{"compound": "Ni₉Mn₂Sb", "space_group": "P4/mmm", "method": "SevenNet-0 (machine-learned potential)", "modulus of rigidity (Hill average) [GPa]": 51.14, "E_VRH [GPa]": 139.4, "C11 [GPa]": 227.7, "C12 [GPa]": 147.6, "C13 [GPa]": 144.3, "C33 [GPa]": 201.8}
{"compound": "Al₃Rh₈Mg₄Si", "space_group": "Pm-3m", "method": "DFT (PBEsol)", "enthalpy of formation [eV atom⁻¹]": -0.82}
{"compound": "IrBaK₂O₄", "space_group": "I-4m2", "system": "+1% equibiaxial strain in (001)", "method": "HSE06 hybrid DFT", "cell parameter a [Å]": 6.390, "lattice parameter c [Å]": 7.067, "crystal density [g cm⁻³]": 5.429, "mean nearest-neighbour distance [Å]": 2.241, "distance from barium to the closest atom in its first coordination shell [Å]": 2.889, "maximum first-shell Ba–neighbour separation r_max [Å]": 2.890}
{"compound": "Al₃Ga₂InN₆", "space_group": "Amm2", "method": "DFT (PBEsol)", "V/N [Å3/atom]": 11.2}
{"compound": "LaBi4ScO9", "space_group": "Cm", "method": "BEEF-vdW", "electron effective mass m* [m₀]": 0.46}
{"compound": "HgCl₂", "space_group": "R-3m", "method": "rev-vdW-DF2", "crystal density [g cm⁻³]": 5.811, "mean nearest-neighbour distance [Å]": 2.708, "cell parameter a [Å]": 3.935, "mean Hg-site bond distance (CN = 6) [Å]": 2.708, "lab value": "HgCl2 (Pnma): density = 5.44 g/cm³ (293 to 298 K)"}
{"compound": "NiMo₇", "space_group": "P2/m", "method": "DFT (PBEsol)", "lowest zone-center optical phonon frequency (negative if imaginary) [1/cm]": -79.18}
{"compound": "AuC₄P₃", "space_group": "Ima2", "method": "rev-vdW-DF2", "enthalpy of formation [eV atom⁻¹]": 0.91}